First-principles data

Within r2SCAN, wolframite InNbO4 is found to have a ρ of 6.22 g/cm³, a decomposition energy (negative if stable) of -54 meV/atom and a cohesive energy (E_coh) of 5.88 eV per atom.

Within r2SCAN, Al1 Ge1 N4 Ti6 (space group P-6m2) (no spin) is found to have a ρ of 5.23 g/cm³, a cohesive energy (E_coh) of 6.07 eV per atom and a D(EF) of 0.386 per eV per atom.

Au1 Bi2 (space group Pa-3) was studied in r²SCAN+rVV10, where its ρ equals 12.20 g/cm³, its decomposition energy (negative if stable) equals 1 meV/atom, its cohesive energy (E_coh) equals 2.94 eV per atom and its D(EF) equals 0.48 per eV per atom.

BaSb2 (space group P21/m) was studied in r²SCAN+rVV10, where its ρ equals 5.96 g/cm³, its decomposition energy (negative if stable) equals -8 meV/atom, its cohesive energy (E_coh) equals 3.49 eV per atom and its D(EF) equals 0.08 per eV per atom.

Within r²SCAN+rVV10, Ca1 Cl3 Tl1 (space group Cmcm) is found to have a ρ of 4.22 g/cm³, a decomposition energy (negative if stable) of -19 meV/atom and a cohesive energy (E_coh) of 3.89 eV per atom. Experimentally, Ca1 Cl3 Tl1 (phase not stated) has a density of 3.77 g/cm³.

Ca1 O5 Ti2 (space group Pmmn) was studied in PBEsol, where its ρ equals 3.53 g/cm³ and its decomposition energy (negative if stable) equals 24 meV/atom.

Within r2SCAN, ABW-type RbAlSiO4 is found to have a ρ of 3.16 g/cm³, a decomposition energy (negative if stable) of -49 meV/atom and a cohesive energy (E_coh) of 5.94 eV per atom. In the lab, RbAlSiO4 (Pna21) shows a density of 3.14 g/cm³.

Within r²SCAN+U, Mg1 Ni4 O8 (space group Imm2) is found to have a ρ of 4.88 g/cm³ and a decomposition energy (negative if stable) of 89 meV/atom.

Within r²SCAN+rVV10, In1 Se2 Y1 (space group R-3m) is found to have a ρ of 5.36 g/cm³, a decomposition energy (negative if stable) of 33 meV/atom and a cohesive energy (E_coh) of 4.60 eV per atom.

Na1 Si1 (space group C2/c) was studied in r2SCAN, where its ρ equals 1.79 g/cm³, its decomposition energy (negative if stable) equals -62 meV/atom and its cohesive energy (E_coh) equals 2.94 eV per atom.

Al4 Au4 Sr3 (space group Immm) was studied in r2SCAN, where its ρ equals 7.86 g/cm³, its decomposition energy (negative if stable) equals 14 meV/atom, its cohesive energy (E_coh) equals 3.72 eV per atom and its D(EF) equals 0.41 per eV per atom.

In5 Li1 O8 (space group F-43m) was studied in r²SCAN+rVV10, where its ρ equals 6.45 g/cm³, its decomposition energy (negative if stable) equals 62 meV/atom and its cohesive energy (E_coh) equals 4.56 eV per atom.

Within r2SCAN, Bi1 La4 Pt2 (space group I-42d) is found to have a ρ of 8.88 g/cm³, a decomposition energy (negative if stable) of 84 meV/atom, a cohesive energy (E_coh) of 5.25 eV per atom and a D(EF) of 1.03 per eV per atom.

Within r2SCAN, Rh1 Y1 Zn1 (space group Pnma) is found to have a ρ of 7.62 g/cm³, a decomposition energy (negative if stable) of -22 meV/atom, a cohesive energy (E_coh) of 4.43 eV per atom and a D(EF) of 0.48 per eV per atom.

Rh2O3(II) was studied in r2SCAN, where its ρ equals 8.31 g/cm³, its decomposition energy (negative if stable) equals -33 meV/atom and its cohesive energy (E_coh) equals 4.77 eV per atom. Measurements on Rh2O3 (Pbcn) find a density of 8.35 g/cm³ (high-pressure orthorhombic, X-ray density).

Within r²SCAN+rVV10, SbAsS3 (space group Pnma) is found to have a ρ of 4.11 g/cm³, a decomposition energy (negative if stable) of 36 meV/atom and a cohesive energy (E_coh) of 3.23 eV per atom. Experiment gives SbAsS3 (getchellite, P21/c) a density of 3.92 g/cm³.

Within r2SCAN, Co1 Ga7 O28 Si8 (space group P1) is found to have a ρ of 4.19 g/cm³, a decomposition energy (negative if stable) of 47 meV/atom and a cohesive energy (E_coh) of 5.72 eV per atom.

Ba4 Li1 O12 Ta3 (space group Im-3m) was studied in r2SCAN, where its ρ equals 7.73 g/cm³, its decomposition energy (negative if stable) equals 45 meV/atom and its cohesive energy (E_coh) equals 6.59 eV per atom.

Within r2SCAN, FeCo5 (space group Cmmm) is found to have a ρ of 8.83 g/cm³, a decomposition energy (negative if stable) of 63 meV/atom, a cohesive energy (E_coh) of 4.73 eV per atom and a D(EF) of 0.57 per eV per atom.

Sc2TiO5 (space group Cmc21) was studied in r²SCAN+U, where its ρ equals 3.62 g/cm³ and its decomposition energy (negative if stable) equals -4 meV/atom.

Within r2SCAN, Si4 Th5 (space group P41212) is found to have a ρ of 9.07 g/cm³, a decomposition energy (negative if stable) of 24 meV/atom, a cohesive energy (E_coh) of 6.05 eV per atom and a D(EF) of 0.70 per eV per atom.

Ge2 Ir1 Pu1 (space group Immm) was studied in r2SCAN, where its ρ equals 12.45 g/cm³, its decomposition energy (negative if stable) equals -27 meV/atom, its cohesive energy (E_coh) equals 5.25 eV per atom and its D(EF) equals 0.55 per eV per atom.

Within r2SCAN, In3 Mg1 Sc5 (space group P63/mcm) is found to have a ρ of 4.81 g/cm³, a decomposition energy (negative if stable) of -14 meV/atom, a cohesive energy (E_coh) of 3.69 eV per atom and a D(EF) of 0.49 per eV per atom.

Within r2SCAN, La3NbSi6O18 (space group P1) is found to have a ρ of 4.12 g/cm³ and a cohesive energy (E_coh) of 6.64 eV per atom.